UOTe (P4/nmm) by GGA-PBEsol (remark: doubtful) -> electronic density of states near the Fermi level (within about 0.4 eV) 1.683 states/eV per atom, spin polarisation of the electronic states near the Fermi level 91.51 %